Simulation summary

## MnMg2IBr5 in #8, (001)-layered antiferromagnetic order
PBEsol+SOC results
remark: doubtful: it includes the strain energy of another functional's geometry
energy referenced to the solution from a ferromagnetic initial guess: -2.58 meV per Mn atom

## Mn2As2O7 in C2/m, spins alternating (100) planes
HSE06 results
remark: doubtful: it includes the strain energy of another functional's geometry
energy referenced to the solution from a ferromagnetic initial guess: -3.31 meV per Mn atom

## Mn5Te4 in #87, spin polarization neglected
GAM results
remark: doubtful: it includes the strain energy of another functional's geometry
energy referenced to the solution from a ferromagnetic initial guess: 1254 meV per Mn atom

## Ga3Mn2 in #164, spin polarization neglected
BEEF-vdW results
remark: doubtful: it includes the strain energy of another functional's geometry
energy referenced to the solution from a ferromagnetic initial guess: 271.7 meV per Mn atom

## TcMnF6 in #225, spin polarization neglected
PBEsol+U results
energy referenced to the solution from a ferromagnetic initial guess: 5267 meV per Mn atom

## Pd4MnSc5 in #123, (100)-layered antiferromagnetic order
HSE06 results
remark: doubtful: it includes the strain energy of another functional's geometry
energy referenced to the solution from a ferromagnetic initial guess: 149.8 meV per Mn atom

## Ag2Mn2AsS6 in #12, spin polarization neglected
r2SCAN results
remark: doubtful: it includes the strain energy of another functional's geometry
energy referenced to the solution from a ferromagnetic initial guess: 681.9 meV per Mn atom

## Al6MnLa in #123, (110)-layered antiferromagnetic order
r2SCAN+rVV10 results
remark: doubtful: it includes the strain energy of another functional's geometry
energy referenced to the solution from a ferromagnetic initial guess: 144.9 meV per Mn atom

## Rb2MnF6 in P63mc, no spin
r2SCAN+rVV10 results
remark: doubtful: it includes the strain energy of another functional's geometry
energy referenced to the solution from a ferromagnetic initial guess: 3048 meV per Mn atom

## MnMg2Cl6 in #12, (110)-layered antiferromagnetic order
rMS-RPBEl results
remark: doubtful: it includes the strain energy of another functional's geometry
energy referenced to the solution from a ferromagnetic initial guess: -1.69 meV per Mn atom

## Cd3MnTe4 in R3m, no spin
LDA results
remark: doubtful: it includes the strain energy of another functional's geometry
energy referenced to the solution from a ferromagnetic initial guess: 1592 meV per Mn atom

## SnInPd4Mn2 in #166, (10-10)-layered antiferromagnetic order
vdW-DF-cx results
remark: doubtful: it includes the strain energy of another functional's geometry
energy referenced to the solution from a ferromagnetic initial guess: 53.58 meV per Mn atom

## Pd11Mn in #71, spin polarization neglected
r2SCAN results
remark: doubtful: it includes the strain energy of another functional's geometry
energy referenced to the solution from a ferromagnetic initial guess: 2846 meV per Mn atom

## WMnMg2O6 in #14, spin polarization neglected
PBEsol+U results
remark: doubtful: it includes the strain energy of another functional's geometry
energy referenced to the solution from a ferromagnetic initial guess: 3499 meV per Mn atom

## Sn2In3AlMn6Zr in #187, (10-11)-layered antiferromagnetic order
r2SCAN results
remark: doubtful: it includes the strain energy of another functional's geometry
energy referenced to the solution from a ferromagnetic initial guess: 14.66 meV per Mn atom

## GaMnInCl6 in #149, (0001)-layered antiferromagnetic order
r2SCAN results
remark: doubtful: it includes the strain energy of another functional's geometry
energy referenced to the solution from a ferromagnetic initial guess: 0.12 meV per Mn atom